DFT results

Compound & Symmetry & Case & Theory & Remark & Heat of formation [eV/atom] \\
\hline
Gd3O2F4 & I4/mmm & - & HSE06 & doubtful: it includes the strain energy of another functional's geometry & -3.65 \\
TaFe$_2$B & Cmcm & - & r2SCAN & - & -0.35 \\
YIn4 & P21/m & - & rev-vdW-DF2 & - & -0.30 \\
Sr$_2$PtPd$_3$Ga$_4$ & P$\bar{4}$m2 & - & r2SCAN & - & -0.80 \\
Sr$_3$Al$_2$In$_4$ & C2/m & - & PET-OMat-S (machine-learned potential) & - & -0.36 \\
AlSe$_2$ & P$\bar{3}$m1 & - & r²SCAN+D3(BJ) & - & -0.62 \\
ordered Sc$_{0.6}$In$_{0.4}$N & Immm & - & PET-MAD-S 1.6 (machine-learned potential) & - & -1.29 \\
Ge$_3$PO$_4$F$_3$ & P1 & - & SevenNet-l3i5+D3(BJ) (machine-learned potential) & doubtful & -1.94 \\
Al$_2$Ga$_2$Se$_3$Te$_3$ & P2/m & - & HSE06+D3(BJ) & doubtful: it includes the strain energy of another functional's geometry & -0.50 \\
Ta3W2CN4 & P3m1 & - & PET-OMat-S (machine-learned potential) & - & -0.76 \\
CdHg$_5$S$_2$Te$_4$ & P3m1 & - & SG4 & - & -0.12 \\
Sc$_4$PAsBi$_2$ & P2/m & - & HSE06 & doubtful: it includes the strain energy of another functional's geometry & -1.22 \\
ordered Zr$_{0.5}$Ti$_{0.5}$N & P3m1 & - & LAK & doubtful: it includes the strain energy of another functional's geometry & -1.77 \\
NbTaInC & P$\bar{3}$m1 & - & PBEsol & - & -0.49 \\
Ti$_2$TaNbNi$_2$Al$_{10}$ & I4/mmm & - & MACE-MPA-0 (machine-learned potential) & - & -0.31 \\
Cs2CrClBr5 & I4mm & spins ferromagnetic & r2SCAN & - & -1.55 \\
NiRh$_2$Al$_3$ & P$\bar{3}$m1 & - & WC & doubtful: it includes the strain energy of another functional's geometry & -0.89 \\
CsVCl$_6$ & F$\bar{4}$3m & - & PET-OMat-S (machine-learned potential) & - & -1.48 \\
CrTi$_3$C$_2$N$_2$ & P$\bar{6}$m2 & - & PBEsol & - & -0.68 \\
BaSrMg$_5$Hg$_5$ & Pmmm & - & r2SCAN & - & -0.35 \\
Sc3BiTe2 & Immm & - & rSCAN & doubtful: it includes the strain energy of another functional's geometry & -1.13 \\
SrCd$_2$Sn$_2$ & P2$_1$/m & - & r²SCAN+SOC & - & -0.38 \\
CuCa$_2$GaTe$_4$ & I$\bar{4}$2m & - & r2SCAN & - & -0.89 \\
CoPd$_4$ & I4/m & ferromagnetic & PBEsol & - & 0.03 \\
Hf$_2$SiGeO$_8$ & Pmma & - & N12 & doubtful: it includes the strain energy of another functional's geometry & -2.74 \\
C$_{22}$F$_{14}$ & C2/m & - & LDA & doubtful: it includes the strain energy of another functional's geometry & -0.58 \\
Ni$_2$SiSe$_4$ & Fd$\bar{3}$m & - & LDA & - & -0.16 \\
In$_3$VO$_4$ & Imm2 & - & LDA & doubtful: it includes the strain energy of another functional's geometry & -1.67 \\
Pt$_2$S$_2$SeTe & P1 & ordered P1 structure with 58% unlike-atom pairs & HSE06 & doubtful: it includes the strain energy of another functional's geometry & -0.41 \\
Nb$_3$Co$_3$Ge$_2$Si & P$\bar{6}$2m & - & r2SCAN & doubtful: it includes the strain energy of another functional's geometry & -0.45 \\
Zn$_8$S$_3$Se$_4$Te & P4/mmm & - & PBEsol & - & -0.40 \\
Cs$_2$ScBr$_5$ & P4/mmm & - & PBEsol & - & -1.95 \\